{"formula": "5-layer stack of GaSe in AbbA CaaC AbbA CaaC AbbA stacking", "case": "stacking notation starts at the bottom, capitals mark anions", "xc": "optB86b-vdW", "remark": "not checked against measurements", "valence-band maximum (VBM) vs. vacuum above the slab [eV]": -5.356, "energy of the conduction band bottom with the top-side vacuum level set to zero [eV]": -4.315}
{"formula": "amorphous In-Ga-Zn oxide (In:Ga:Zn = 1:1:4)", "case": "12 In atoms, defect-free, quenched sample 3", "xc": "DFT (r2SCAN)", "remark": "such values missed their lab check, which had only other elements; a learned potential made the glass", "absolute indium-115 quadrupolar coupling C_Q averaged over all indium atoms [MHz]": 214, "average absolute ¹¹⁵In NQCC (C_Q) across the 8 sites bonded to 5 O atoms [MHz]": 198, "average absolute ¹¹⁵In NQCC (C_Q) across the 4 sites bonded to 6 O atoms [MHz]": 246}
{"formula": "oxygen vacancy near the a-HfO₂/a-InGa₃Zn₂O₈ interface", "case": "interface 1, depth 1.4 Å into a-InGa₃Zn₂O₈, CN(Ga) = 2, CN(Hf) = 1", "xc": "hybrid DFT (HSE06)", "remark": "one site in one model; a metastable level; the glass itself may hold the carrier; includes a wider rearrangement of the stack; not converged with the cell's size; this method missed its lab check", "Fermi level above the amorphous InGa₃Zn₂O₈ VBM at which charge states +1 and 0 have equal formation energy [eV]": 2.10, "(+1/0) charge transition level below the CBM of amorphous InGa₃Zn₂O₈ [eV]": 0.76, "Fermi level above the amorphous HfO₂ VBM at which charge states +1 and 0 have equal formation energy [eV]": 1.58, "(+1/0) charge transition level below the CBM of amorphous HfO₂ [eV]": 3.98}
{"formula": "aqueous oxidation of the Ge-Ge bond of GeH3-GeH3 (a cluster model of germanium) by peracetic acid", "case": "extra explicit H2O: 3, etchant: 1 mol/L, mechanism: one-step oxidation", "xc": "ωB97M-V/SMD//B3LYP-D4", "remark": "this method missed its lab check; the change with temperature is unreliable; B3LYP-D4 and ωB97M-V disagree, so the saddle may be misplaced; probably too high, as this functional overestimates saddles with a long O-O bond; ωB97M-V's barriers for Ge and SiGe are far above those from measured etch rates", "effective activation Gibbs energy at 80 °C (maximum rise above the lowest preceding minimum, reactants included) [kJ/mol]": 164.8, "log10 of the Eyring rate constant per bond (s⁻¹) at 80 °C and 1 M etchant": -11.5}
{"formula": "amorphous Si₃N₄ with 4.3×10¹⁴ cm⁻² NH₂ and 4.3×10¹⁴ cm⁻² NH", "case": "reaction N-H* + MoO2Cl2 → N-MoO2Cl* + HCl at a full inhibitor layer of HCOOH (bound by HCOOH + NH2* → CHO2* + NH3; 4.3 per nm²), less one molecule per cell,, slab cell with a surface area of 1.16 nm²", "xc": "r²SCAN+rVV10", "remark": "one patch of a glass that a learned potential made; the slab has a lower form", "interatomic distance between the reacting molybdenum and nitrogen atoms at the transition state [Å]": 2.00, "interatomic distance between the reacting nitrogen and hydrogen atoms at the transition state [Å]": 1.32, "interatomic distance between the reacting molybdenum and chlorine atoms at the transition state [Å]": 3.03, "interatomic distance between the reacting hydrogen and chlorine atoms at the transition state [Å]": 1.55}
{"formula": "gaseous MoO", "case": "name: molybdenum monoxide", "xc": "ωB97M-V//ωB97X-D3(BJ)", "remark": "not checked against measurements; a ground state's spin is unsure", "adiabatic electron affinity (AEA) [eV]": 1.18, "anion vertical detachment energy [eV]": 1.19}
{"formula": "CH₂CCH₂* → CH₂C* + CH₂* on Si-terminated tetragonal WSi₂(112)", "xc": "harmonic transition-state theory on rev-vdW-DF2", "remark": "this method missed its lab check on barriers; the surface itself rearranges", "log10 k_fwd (s⁻¹) at 200 °C": 5.8, "log10 k_fwd (s⁻¹) at 300 °C": 7.0, "log10 k_fwd (s⁻¹) at 400 °C": 7.9, "log10 of the reverse rate constant in s⁻¹ at 300 °C, per site at unit coverages": 6.3, "log10 of the probability of reaction per surface impingement from the gas at 300 °C": 0.0}
{"formula": "4-atom Cu nanocluster on the (100) face of Si₀.₅Ge₀.₅ (2×1 reconstruction, each dimer atom bearing one hydrogen atom)", "case": "non-reacted adsorption configuration", "xc": "r²SCAN+rVV10", "remark": "this method missed its lab check; an atom lies within the surface; rests on an intact structure that is metastable against reacting with the surface; the flat form isn't level", "energy of the heaped or upright form less the flat-lying form [eV]": 0.18}
{"formula": "L12 Ni₃Ge", "sg": "Pm-3m, No. 221", "case": "cell and coordinates from the r²SCAN meta-GGA", "xc": "DFT (PBEsol)", "resistivity–mean free path product, constant-λ approximation [×10⁻¹⁶ Ω m²]": 28.0}
{"formula": "W(110) (clean surface)", "case": "reaction HfCp2Me2 → C12H15Hf* + H* (by C-H scission; HfCp2Me2 = bis(cyclopentadienyl)dimethylhafnium), supercell area 1.13 nm², p_gas = 10 Pa", "xc": "transition-state theory on optB88-vdW//r²SCAN+rVV10", "remark": "r2SCAN+rVV10 missed its lab check on sticking probabilities; a higher saddle may lie on the way; a lower path may exist; other bonds change too; the adsorbed molecule has a nearly broken bond; with estimated vibrations", "log₁₀ of the net reaction rate per surface site (s⁻¹) at 150 °C, side reactions ignored": -12.9, "log₁₀ of the net reaction rate per surface site (s⁻¹) at 250 °C, side reactions ignored": -7.9, "log₁₀ of the net reaction rate per surface site (s⁻¹) at 350 °C, side reactions ignored": -4.5, "log₁₀ of the net reaction rate per surface site (s⁻¹) at 450 °C, side reactions ignored": -2.0}
{"formula": "interstitial H near the interface of Si3N4 on the polar faces of GaN", "case": "5.4 Å into the GaN from interface 2, the N face, (000-1), of GaN against Si3N4, bonded to 1 Ga + 1 N at charge +1, bonded to 3 Ga at charge -1", "xc": "hybrid DFT (HSE06)", "remark": "one site in one model; the H stays a proton, with its electrons on the stack's own atoms", "spin-only total magnetic moment of the supercell, charge state 0 [Bohr magnetons]": 1, "shortest interatomic distance from the H atom to a bonded neighbour, N, charge state 0 [Å]": 1.044, "atomic charge of H in the intrinsic atomic orbital basis, charge state 0 [e]": 0.20, "maximum on-site spin moment from Hirshfeld partitioning, on Ga, charge state 0 [Bohr magnetons]": 0.28}
{"formula": "[Si(C₆H₄NO₂)(OH)₄]⁻ in aqueous solution", "case": "octahedral, singlet, ligand bound by 1 carboxyl O and 1 ring N; ligand, in any protonation state: picolinate", "xc": "ωB97M-V/SMD//B3LYP-D4 with no outer waters", "HOMO energy [eV]": -9.970, "ε_LUMO (orbital may be diffuse) [eV]": 0.292, "implicit solvation energy [kJ/mol]": -305.2, "dipole moment μ about the centre of mass [D]": 14.36}
{"formula": "a 4-atom Bi cluster on Ru(0001), with a quarter layer of O in hcp hollows (2×2)", "case": "unreacted with the surface", "xc": "r²SCAN+rVV10", "remark": "this method missed its lab check; a larger cell may hold a lower, longer shape; the slab's magnetism may be an artefact", "energy of the heaped or upright form less the flat-lying form [eV]": 2.00}
{"formula": "clean (-111) surface of monoclinic HfO₂", "case": "one impact of a neutral 25 eV He atom, incident along the normal, aimed at a point 0.1 Å from the highest Hf atom, on a line that passes 1.69 Å from O at the top and 0.10 Å from Hf 0.9 Å below the top, slab at 0 K", "xc": "r²SCAN molecular dynamics", "remark": "not checked against measurements; one trajectory, not a mean", "final translational energy E_f of scattered He [eV]": 22.97, "fraction of incident energy retained by the reflected He [%]": 91.9, "He reflection angle (from the surface normal) [deg]": 11, "He scattering angle on reflection (0 = undeflected) [deg]": 169}
{"formula": "OH-terminated amorphous Ta₂O₅ (4.7 OH nm⁻²)", "case": "reaction SiMe2(NMe2)2 → SiC6H18N2(H)* (in which the surface's O-H bond parts, with what it took from the surface in brackets; SiMe2(NMe2)2 = bis(dimethylamino)dimethylsilane), slab cell with a surface area of 1.27 nm²", "xc": "rev-vdW-DF2//r²SCAN+rVV10", "remark": "not checked against measurements; one patch of a glass that a learned potential made; the slab has a lower form", "reaction energy from the separated reactants to the adsorbed products [eV]": -1.42}
{"formula": "interstitial Cl in a non-crystalline In-Ga-Zn mixed oxide (In:Ga:Zn = 1:1:2 by moles of metal)", "case": "at a site where it rests at charge -1 as a chloride ion, with Cl bonded to Zn at 2.42 Å, Zn at 2.57 Å, Zn at 2.78 Å, In at 2.90 Å, Fermi level at the conduction band minimum, against ½Cl2", "xc": "HISS", "remark": "a learned potential made the glass; not checked against measurements; one site in one model", "formation energy in charge state -1 [eV]": -0.85}
{"formula": "alpha-Al₂O₃", "case": "bromine replacing oxygen (BrO), total spin moment of 0 μB in the +1 charge state and 1 μB in the 0 charge state", "xc": "DD-r²SCAN + one-dimensional multiphonon theory with HSE06 coupling", "remark": "one charge is never the lowest (negative U); one vibration describes it poorly; from an extrapolated curve; other routes probably dominate; such values missed their lab check badly, and real capture can be far faster", "electron-capture cross section of the +1 charge state at 300 K, direct multiphonon process [cm²]": 2.1e-19}
{"formula": "low quartz (SiO₂)", "case": "phosphorus replacing silicon adjacent to boron replacing silicon (PSi–BSi), charge +1, C1 symmetry, atom: the defect's B, with 4 O as neighbours", "xc": "DFT (r2SCAN)", "largest wavenumber from the one-atom partial Hessian (rest of the lattice frozen) [cm-1]": 722, "middle principal Einstein frequency of the atom with the rest of the lattice held fixed [cm-1]": 701, "ν̃_E (softest axis, all other atoms fixed) [cm-1]": 667}
{"formula": "gaseous MoH3⁺", "case": "rearranged, cation of: molybdenum trihydride", "xc": "ωB97M-V//ωB97X-D3(BJ)", "multiplicity of the most stable spin state": 5}
{"formula": "polar orthorhombic ZrO₂", "case": "lanthanum replacing zirconium (LaZr), each chemical potential set to the energy per atom of the pure element", "xc": "rev-vdW-DF2 with HSE06 band edges", "remark": "not checked against measurements", "defect formation energy at mid-gap [eV]": 1.50, "thermodynamically stable charge state at E_F = E_VBM + E_g/2 [e]": -1}
{"formula": "gaseous Ti(SH)4⁺", "case": "doublet, cation of: tetrakis(sulfanyl)titanium", "xc": "ωB97X-D3(BJ)", "vibrational zero-point energy [eV]": 0.995}
{"formula": "cyclo[C(CH₂)CHCHCHCHCH]* + O* → cyclo[C(CH)CHCHCHCHCH]* + OH* on Mo(110)", "xc": "rev-vdW-DF2", "remark": "not checked against measurements", "reaction energy with each species adsorbed separately [eV]": 0.99}
{"formula": "monolayer puckered GeSe (free-standing) containing Ge_Se", "xc": "hybrid DFT (HSE06)", "remark": "the defect holds the carrier little better than the perfect sheet does; an unsure charge correction; such values missed their lab check", "trap level E_t − E_v (-2/-1) [eV]": 1.92, "trap depth E_c − E_t (-2/-1) [eV]": -0.02, "defect level ε(-1/-2) with respect to the vacuum level [eV]": -3.19}
{"formula": "amorphous indium-gallium oxide (3:1 In:Ga)", "case": "Ga atom (bonded to 4 O at 1.82 to 1.84 Å), quenched sample no. 3, free of defects", "xc": "DFT (r2SCAN)", "remark": "such values missed their lab check; a learned potential made the glass", "⁷¹Ga quadrupolar coupling constant C_Q [MHz]": 14.4, "EFG asymmetry parameter η": 0.14}